Simulation summary

compound  symmetry  expt.  functional  result
triclinic Na2H2S3O10F2  P1  -  r²SCAN+rVV10  magnetic moment 0.0 μB per atom
rhombohedral Cu3SbS3  R-3  Cu3SbS3 (phase not stated): band gap 1.83 eV (approximate value)  r²SCAN  calculated band gap 0.6 eV
orthorhombic Y2CuSi3  Pmm2  -  r²SCAN  volume 19 Å³ per atom
tetragonal BaMn2SnSb  P4/nmm  -  r²SCAN  largest atomic moment 4.15 μB; magnetisation 0.00 T; size of the spin polarisation at Fermi level 0.0 %; lead of parallel spins over the best other order -120 meV per magnetic atom
Mg2MnH7  Imm2  -  PBEsol  magnetic moment 0.0 μB per atom
monoclinic Sr2MgPoO6  P21/c  -  r²SCAN  calculated least direct gap 1.86 eV
orthorhombic CoGa2  Cmmm  -  PBE  magnetic moment 0.0 μB per atom
monoclinic La2CrVO6  C2/m  -  r²SCAN+U  calculated least direct gap 0.96 eV